Al3GaN2As2 (space group P3m1) | TM | formation energy from the elements: -0.33 eV/atom
Ca3SeO6 (space group R-3) | MACE-MPA-0+D3(BJ) (machine-learned potential) | formation energy from the elements: -2.43 eV/atom
MoCo (space group Pmma) | optB88-vdW | near-Fermi-level density of states (DOS, window half-width ≈ 0.2 eV): 0.950 states/eV per atom | mean Fermi velocity ⟨v_F⟩: 3.770 10⁵ m/s
ZnCd7S8 (space group P3m1) | SG4 | calculated E_g^dir: 1.198 eV
full-Heusler AlCo2Mn, +0.8% isotropic strain within the (001) plane | HSE06 hybrid DFT (remark: doubtful; without LO-TO splitting) | top zone-centre optical mode: 288 cm-1
Ca4N2ClI (space group R-3m), +2.4% isotropic strain within the (11-20) plane | GGA-PBEsol | strain energy per atom: 8.726 meV atom⁻¹ | average of the two in-plane principal stresses (tension taken as positive): 2.762 GPa
AlB2P2Sb (space group P3m1) | PET-OMat-S (machine-learned potential) (remark: without LO-TO splitting) | top zone-centre optical mode: 698 cm-1
Ti4Y4Si3Ge (space group I4mm) | GGA-PBEsol | atomic volume: 20.1 Å3/atom
Lu4N2O3 (space group C2/m), on the lattice of La4N2O3 | r²SCAN+D3(BJ) | calculated E_g^dir: 2.012 eV
beta-Ga2O3 (space group C2/m), +1.2% isotropic strain within the (100) plane | HSE06 hybrid DFT | calculated E_g^dir: 4.151 eV [expt.: unstrained Ga2O3 (β, C2/m): smallest direct gap = 4.9 eV (ARPES)]
Al4Ag (space group I4/m) | r2SCAN meta-GGA | atomic volume: 16.3 Å3/atom
InRu2Ti (space group Fm-3m) | PBEsol+DMFT | maximum long-time d-shell magnetic moment in the paramagnetic phase: 0.126 μB | largest equal-time local magnetic moment of any d shell: 1.518 μB | mass enhancement m*/m: 1.178